First-principles data

Ni2Co4WMo (Cmmm, no. 65), +2.4% biaxial strain in the (010) plane, other dimensions held / EAM (force field) (remark: doubtful: it relaxed to a cell whose proportions differ from the given one's by over 8%) / strain energy per atom 14.11 meV/atom / mean in-plane stress (negative in compression) 7.206 GPa
orthorhombic ZrCaO3, -0.8% uniaxial strain along [010] / rigid-ion Morse (force field) / strain energy per atom 0.835 meV/atom / σ_uniaxial (tensile > 0) -2.607 GPa